Calculated properties

SCAN run on MgZrO₃ (No. 140) (remark: doubtful: it includes the strain energy of another functional's geometry) finished: formation energy per atom = -3.08 eV per atom